Computed values

C17H13CuN3O6 (C2)
functional: r2SCAN+rVV10
average volume per atom: 9.4 Å3/atom

InTi5Se8 (C2/m, monoclinic)
functional: HSE06
maximum absolute site-projected moment within Ti spheres: 0.83 μ_B

InGa9Sn2 (P4/mmm, tetragonal)
functional: r²SCAN
ρ_calc: 6.60 g/cm^3

FrSnAs (P63mc, hexagonal)
functional: r2SCAN+rVV10 shifted to the HSE06 gap
ordinary refractive index at 589 nm: 4.29
n (E ∥ c, λ = 589 nm): 3.35

CaMgSe2 (P4/mmm, tetragonal)
functional: r2SCAN shifted to the HSE06 gap
calculated excess of the optical onset over the energy gap: 0.20 eV
optical absorption edge at 10 μm⁻¹ (direct transitions only): 3.75 eV
589 nm absorption coefficient due to k-conserving transitions: 0.00 per μm
theoretical maximum power conversion efficiency of a 0.5 μm thick solar cell from direct absorption: 13.0 %

Zr4IrN2 (Cmcm, orthorhombic)
functional: r²SCAN
density of states at the Fermi level with spin-orbit coupling: 0.41 per eV per atom
E_coh (SOC): 6.92 eV atom⁻¹

BaCu2SnS4 (copper barium tin sulfide) (P3121, trigonal), Sn-119 Moessbauer spectrometry
functional: r²SCAN
δ(Sn) relative to CaSnO3 or SnO2: 1.57 mm/s
nuclear quadrupole splitting of Sn: -0.47 mm/s
electric field gradient V_zz at Sn: 5.67 ×10²¹ V/m²
EFG asymmetry (Sn): 0.19

Sr3AlO4F (I4/mcm, tetragonal)
functional: r2SCAN + SOC
valence-band spin splitting Δ_v: 0.00 meV
valence-band spin-splitting constant: 0.00 eV Å
conduction-electron spin splitting: 0.00 meV
linear spin-splitting coefficient of the conduction band: 0.00 eV Å